Computed values

At the hybrid DFT (HSE06) level, PrCs2Te2I (P-3m1, trigonal) (remark: 4f levels left out) shows a calculated least direct gap of 2.88 eV.
According to DFT (r2SCAN), the (001) surface of Sb2Si2O7 (P-1) has an adsorption energy of H2O of -0.61 eV.
According to DFT (r2SCAN), the (10-10) surface of Ti2SiC (P63/mmc) has a surface energy of 1.93 J/m2.
At the r2SCAN+rVV10 level, LaYO4 (P21/m, monoclinic) shows a density of 5.76 g/cm³ and a cohesive energy of 6.53 eV/atom.
According to DFT (r2SCAN), Ti2ZrSc2N5 (R-3m, rhombohedral) has a volume of 10.7 Å³/atom.
At the DFT (r2SCAN) level, Ru3Ni (P63/mmc, hexagonal) shows a formation energy of 0.12 eV/atom.
According to DFT (PBEsol), TlNbO3 (P4mm) has a formation energy of -2.11 eV/atom.
According to hybrid DFT (HSE06), In2CuPt2Hf3Sb (I-4m2, tetragonal) has a calculated least direct gap of 0.68 eV and a calculated band gap with spin-orbit coupling of 0.42 eV.